Computed values

MACE-MPA-0 (machine-learned potential) run on Sc5HfN4 (C2/m) finished: shear modulus (Hill average) = 91.61 GPa, Young's modulus (Hill average) = 222.9 GPa, Poisson's ratio (Hill average) = 0.217, longitudinal speed of sound in a polycrystal = 6.837 km/s, transverse speed of sound in a polycrystal = 4.111 km/s, elastic Debye temperature = 560.7 K
r2SCAN run on AlK3O3 (C2/m), point defect Cd_Al, on 1 of 4 sublattice sites finished: calculated widest gap near the Fermi level = 2.724 eV, calculated gap between filled and empty levels = 0.316 eV
SOGGA run on MoV2Si (P42/mmc), point defect Hf_V, on 1 of 16 sublattice sites (remark: doubtful: it includes the strain energy of another functional's geometry) finished: substitution energy = 0.96 eV
BEEF-vdW run on MoTaB (Cmcm), (001) face, film thickness 6.3 Å (remark: doubtful: it includes the strain energy of another functional's geometry) finished: surface energy = 3.53 J/m²
r2SCAN run on BiLa2O2 (I4/mmm), point defect Sc_La, on 1 of 10 sublattice sites finished: lattice constant a = 4.038 Å, lattice constant c = 14.16 Å, mean distance from the doped site to its 4 nearest neighbours = 2.075 Å, change in volume per atom = -2.424 %
HSE06 run on ordered Sc0.25Al0.75N (Amm2), point defect C_N (next to 4 Al), on 1 of 32 sublattice sites finished: lattice constant a = 3.165 Å, lattice constant b = 6.403 Å, lattice constant c = 9.037 Å, mean distance from the doped site to its 4 nearest neighbours = 2.053 Å, change in volume per atom = 0.592 %
r2SCAN run on CuCo4 (I4/m), (110) face, film thickness 11.7 Å finished: net magnetic moment = 1.50 μB per atom
PET-OMat-S (machine-learned potential) run on CaIrNi (C2/m), neutral Ir-on-Ni antisite, 36-atom cell, from the pure elements finished: formation energy = -0.28 eV
r2SCAN run on arsenic selenide (C2/m), point defect Ti_As (6-fold site), 8.33% Ti doping (remark: doubtful: a missing or small moment may come from starting with too little spin, or none) finished: calculated gap between filled and empty levels = 0.000 eV
r2SCAN run on Pt2Ru3W3 (Pmmm), neutral point defect Ru_W (next to 4 Pt, 4 Ru and 4 W), simulation box of 32 atoms finished: mean outward shift of the defect site's first shell of neighbours = -0.014 Å, largest shift of a host atom = 0.033 Å
HSE06 run on ordered Cd0.8Zn0.2Se0.2Te0.8 (Cm) finished: shortest distance between two atoms = 2.483 Å
LDA run on VRbBr3, (10-10) thin film, film thickness ~13 Å finished: largest spin moment on one atom = 2.756 μB